Within Meep, on r2SCAN+U, Fe1 O2 Pd1 in R$\bar{3}$m, rhombohedral is found to have a wire-grid extinction ratio at 365 nm of 15.7 dB and a wire-grid transmittance at 365 nm of 67 %.
c-Hf$_{3}$N$_{4}$ was studied in r2SCAN's bands fitted to HSE06's (with spin-orbit coupling), where its band gap of the bands used, in HSE06 with spin-orbit coupling equals 1.83 eV.
CuMoO2 in R-3m was studied in r2SCAN+U, where its density equals 6.10 g/cm³ and its energy above competing phases equals 113 meV/atom.
Within hybrid DFT (HSE06), RbTlCdSe3 in C2 is found to have a calculated band gap of 1.6 eV.
Within r2SCAN+rVV10, K1 Nd1 O6 Ti2(211) in Fm$\bar{3}$m, cubic (remark: perhaps lowered by a distortion) is found to have a surface energy of 1.3 J/m2.
Within Boltzmann equation in r2SCAN, with Pb's mass set to 20, Mo6 O12 Pb1 in R$\bar{3}$, rhombohedral (temperature: 300, mass of: Pb, mass: 20.0) is found to have a share of the lattice thermal conductivity that is tunnelling between modes at 300 K by the Boltzmann equation in r2SCAN, with one element's mass changed of 8.76 %, a share of the heat-carrying phonons' scattering that is by four-phonon collisions at 300 K by the Boltzmann equation in r2SCAN, with one element's mass changed of 5.5 %, a free path beyond which half of the heat is carried at 300 K by the Boltzmann equation in r2SCAN, with one element's mass changed of 44.6 nm, a lattice thermal conductivity along a at 300 K by the Boltzmann equation in r2SCAN, with one element's mass changed of 4.30 W/(m K), a lattice thermal conductivity along b at 300 K by the Boltzmann equation in r2SCAN, with one element's mass changed of 4.30 W/(m K) and a lattice thermal conductivity along c at 300 K by the Boltzmann equation in r2SCAN, with one element's mass changed of 4.62 W/(m K).
B1 Ir2(210) in P4$_{2}$/mnm, tetragonal was studied in DFT (r2SCAN) (remark: perhaps lowered by a distortion), where its surface energy equals 1.3 J/m2.
Within DFT (r2SCAN), Ba3 Mo1 N4(101) in P$\bar{4}$2$_{1}$c, tetragonal (remark: perhaps lowered by a distortion) is found to have a surface energy of 0.7 J/m2.